Simulation summary

* W2RuSi3 (space group P21): r²SCAN decomposition energy (negative if stable) 64 meV per atom, N(EF) 0.42 per eV per atom